DFT results

* α-Al2O3 (0001) (hydroxylated, bridging OH: 15.3 nm⁻²), C atom (in a molecule with no bond to the surface; bonded to 3 H and Si; one of 3 alike) of intact adsorbed SiMe3(NEt2), adsorbate coverage of 0.73 per nm²: PBEsol ΔSCF on r2SCAN+rVV10 geometries (remark: its lab check passed, but had no case like this) core-level C 1s binding energy (from the vacuum level of the adsorbate-free surface, calibrated to one measured line) 288.99 eV
* bare RuAl(110), C atom (bonded to O and Co, and to 2 Ru and Al of the surface; one of 2 alike) of intact adsorbed dicobalt hexacarbonyl tert-butylacetylene, coverage 1.00 per nm²: PBEsol ΔSCF on r2SCAN+rVV10 geometries (remark: its lab check passed, but had no case like this; partly dissociated, with a bond stretched by over 18%; at best metastable, as a reacted form is lower) core-level C 1s binding energy (from the Fermi level, calibrated to one measured line) 285.55 eV
* F-terminated m-HfO2(-111) (18.3 F nm⁻²), C atom (bonded to O and Co; C-O 1.18 Å, C-Co 1.67 Å) of intact adsorbed CoCp(CO)2, adsorbate coverage of 0.76 per nm²: PBEsol ΔSCF on r2SCAN+rVV10 geometries (remark: its lab check passed, but had no case like this; the surface is metastable, as it has a lower form; a bond of the surface opens; less sure, as electrons probably drifted into a level that the hole pulls down) core-level C 1s binding energy (from the vacuum level of the adsorbate-free surface, calibrated to one measured line) 293.12 eV
* clean Si(100)-p(2×2) with buckled dimers, C atom (in C4H10N; bonded to 2 H, N and C; one of 2 alike) of reacted SiH2(NEt2)2 (split into C4H12NSi (on Si) and C4H10N (on Si)), adsorbate coverage of 0.42 per nm²: r2SCAN ΔSCF on r2SCAN+rVV10 geometries (remark: its lab check passed, but had no case like this; other products may be lower) core-level C 1s binding energy (from the vacuum level of the adsorbate-free surface, calibrated to one measured line) 290.48 eV
* bare NiSi(010), in the setting Pnma, whose b is the shortest axis, C atom (in C6H7; bonded to H and 2 C, and to Si of the surface) of reacted Pt(MeCp)Me3 (split into C2H6Pt (on Ni and Si), C6H7 (on Ni and Si) and CH3 (on Si)), coverage 0.89 per nm²: RPBE ΔSCF on r2SCAN+rVV10 geometries (remark: its lab check passed, but had no case like this; the thin slab distorts; the surface is metastable, as it has a lower form; other products may be lower) core-level C 1s binding energy (from the Fermi level, calibrated to one measured line) 284.25 eV
* pristine Cu(111), C atom (bonded to 2 H, N and C; one of 4 alike) of intact adsorbed Hf(NEtMe)4, adsorbate coverage of 0.67 per nm²: PBEsol ΔSCF on r2SCAN+rVV10 geometries (remark: its lab check passed, but had no case like this) core-level C 1s binding energy (from the Fermi level, calibrated to one measured line) 285.52 eV
* clean AlN(10-10), C atom (in C2H5; bonded to 2 H and C, and to Al of the surface) of the adsorbed product of the step ZnEt2 → ZnEt* + Et*, adsorbate coverage of 1.08 per nm²: PBEsol ΔSCF on r2SCAN+rVV10 geometries (remark: its lab check passed, but had no case like this; the product may have lower forms) core-level C 1s binding energy (from the vacuum level of the adsorbate-free surface, calibrated to one measured line) 288.44 eV
* clean TiN(100), C atom (bonded to H and 2 C, and to Ti of the surface) of intact adsorbed MgCp2, adsorbate coverage of 0.86 per nm²: PBEsol ΔSCF on r2SCAN+rVV10 geometries (remark: its lab check passed, but had no case like this; partly dissociated, with a bond stretched by over 18%) core-level C 1s binding energy (from the Fermi level, calibrated to one measured line) 284.79 eV
* amorphous InGaZnO4 surface with OH at an areal density of 6.9 nm⁻², C atom (in C2H5Ga; bonded to 2 H, C and Ga) of the adsorbed product of the step O-H* + O-GaEt2* → (O)2GaEt* + C2H6 (earlier: GaEt3 binds at O-H and loses Et as C2H6), adsorbate coverage of 0.86 per nm²: HSE06 ΔSCF on r2SCAN+rVV10 geometries (remark: its lab check passed, but had no case like this; one small patch, and a learned potential made the glass; the surface is metastable, as it has a lower form; the product may have lower forms) core-level C 1s binding energy (from the vacuum level of the adsorbate-free surface, calibrated to one measured line) 288.77 eV
* amorphous SiO2 surface with OH at an areal density of 4.1 nm⁻², C atom (in C6H18N3Sn; bonded to 3 H and N; one of 6 alike) of the adsorbed product of the step O-H* + Sn(NMe2)4 → O-Sn(NMe2)3* + HNMe2, adsorbate coverage of 0.69 per nm²: HSE06 ΔSCF on r2SCAN+rVV10 geometries (remark: its lab check passed, but had no case like this; one small patch, and a learned potential made the glass; the surface is metastable, as it has a lower form; the product may have lower forms) core-level C 1s binding energy (from the vacuum level of the adsorbate-free surface, calibrated to one measured line) 291.44 eV
* chlorinated rutile TiO2(110), with 2.6 terminal Cl and 2.6 bridging Cl per nm², C atom (bonded to 3 H and C) of intact adsorbed EtOH, coverage 0.87 per nm²: HSE06 ΔSCF on r2SCAN+rVV10 geometries (remark: its lab check passed, but had no case like this) core-level C 1s binding energy (from the vacuum level of the adsorbate-free surface, calibrated to one measured line) 290.86 eV
* β-Si3N4(10-10) (4.5 NH2/nm², 4.5 NH/nm²), C atom (bonded to 3 H and In; C-In 2.21 Å; one of 2 alike) of intact adsorbed InMe3, adsorbate coverage of 0.76 per nm²: r2SCAN ΔSCF on r2SCAN+rVV10 geometries (remark: its lab check passed, but had no case like this) core-level C 1s binding energy (from the vacuum level of the adsorbate-free surface, calibrated to one measured line) 287.65 eV